DFT results

| formula | system | method | remark | result |
|---|---|---|---|---|
| monoclinic Ga<sub>2</sub>O<sub>3</sub> | Gd substitutional on Ga, octahedral Ga position, charge q = 0, isotropic average | PBEsol (partly with r²SCAN force constants) + T-matrix and Boltzmann transport | the same calculation in r2SCAN missed its lab check | phonon thermal conductivity at 300 K and a defect density of 1 × 10¹⁷ cm⁻³ 17.0 W/(m K); 300 K lattice thermal conductivity at a defect density of 1E18 cm-3 16.8 W/(m K); κ<sub>L</sub> at 300 K with 1 × 10¹⁹ defects/cm³ 15.9 W/(m K); lattice thermal conductivity (LTC) with 1 × 10^20 defects/cm^3 at T = 300 K 12.3 W/(m K); lattice thermal conductivity at 300 K for a defect concentration of 1 × 10²¹ cm⁻³ 6.32 W/(m K) |
| orthorhombic Hf<sub>0.5</sub>Zr<sub>0.5</sub>O<sub>2</sub> slab between the (111) surfaces of two TiN electrodes, with a further 5.6 O atoms per square nanometre | Ti atom (bonded to 3 O at 2.04 to 2.20 Å and 3 N at 2.07 to 2.14 Å; bonded to the added O; in the electrode's outer plane that the polarization points away from) at interstitial O (1.5 Å into the orthorhombic Hf0.5Zr0.5O2 from the electrode's outer plane that the polarization points away from) in a stack | PBEsol ΔSCF on r²SCAN geometries | atoms' shifts narrowly missed their lab check; one small model of the interface; the oxide has a head-to-head domain wall; includes a wider rearrangement of the stack; atoms move off their sites | Ti 2p3/2 XPS peak position in binding energy (E<sub>F</sub> = 0, calibrated to one measured peak) 455.67 eV; Ti 2p XPS chemical shift from the mean line of the electrode interior in the defect-free stack 0.07 eV; titanium 2p chemical shift excluding final-state screening, referred to the average photoemission line inside the electrode when the defect is not present 0.29 eV; final-state contribution to the Ti 2p core-level shift relative to the mean line inside the electrode without the defect -0.22 eV |